First-principles data

| Crystal | Symmetry | Case | Functional | Remark | Result |
|---|---|---|---|---|---|
| RuPdNi₂ | P4/mmm, no. 123 | constrained to the MnPdNi₂ lattice | r2SCAN-L | - | calculated band gap 0.00 eV |
| NaZnAs | P6̄m2, no. 187 | - | r2SCAN | - | E_f -0.51 eV per atom |
| Co₂ZrGe₂ | I4/mmm, no. 139 | -1.6% equibiaxial strain in (110) | HSE06 | without LO-TO splitting | maximum zone-center phonon frequency (no LO-TO splitting) 365 cm^-1 |
| Mg₂CdO₃ | P3̄m1, no. 164 | at a pressure of 4 GPa | PBEsol | doubtful | κ_L along the c axis at 300 K 8.723 W/(m K) |
| Cs₂PoBrCl₅ | I4mm, no. 107 | - | HSE06 | - | calculated band gap 3.88 eV |
| HgMg₃S₂Te₂ | P3m1, no. 156 | - | PBEsol | - | Debye temperature (elastic) 195.6 K |
| Ba3Ta2O8 | R-3m | - | r2SCAN+rVV10 | doubtful | hole conductivity effective mass (directional harmonic mean) 4.330 m₀ |
| MgNiTh₂N₄ | Pmm2, no. 25 | +4.5% shear deformation between [001] and [100] | HSE06 | doubtful | calculated band gap 0.90 eV |